Calculated properties

The Se_Sb defect in Ga3NPSb (C2) (substituted fraction x = 1/5) was studied in r2SCAN meta-GGA, where its ΔE_sub equals -1.42 eV.
Within rVV10, the Sb_S defect (next to 2 Sn and 1 Zr) in ZrTiSn2S8 (zirconium titanium tin sulfide) (P2/m) (substituted fraction x = 1/16) is found to have a ΔE_sub of 0.79 eV.
Within PET-MAD-S 1.6 (machine-learned potential), the La_Ba defect in barium yttrium oxide (Cmcm) (substituted fraction x = 1/4) is found to have a ΔE_sub of -0.65 eV.
The P_N defect in pyrite-type GeN2 (Pa-3) (substituted fraction x = 1/16) was studied in DFT (PBEsol), where its ΔE_sub equals 2.38 eV.